According to r2SCAN meta-GGA, SrMg$_3$Pt (No. 11) has a density of states at the Fermi level with spin-orbit coupling of 0.42 per eV per atom.

According to r2SCAN meta-GGA, Ca$_2$Pt$_3$CuSi$_4$ (No. 115) has a density of states at the Fermi level with spin-orbit coupling of 0.39 per eV per atom and a cohesive energy with SOC of 5.08 eV/atom.

At the r2SCAN meta-GGA level, Hf2CoSi2 (C2/m) shows a density of states at the Fermi level with spin-orbit coupling of 0.34 per eV per atom and a cohesive energy with SOC of 6.04 eV/atom.

According to r2SCAN meta-GGA, Au$_3$In$_2$Sb (No. 71) has a density of states at the Fermi level with spin-orbit coupling of 0.39 per eV per atom.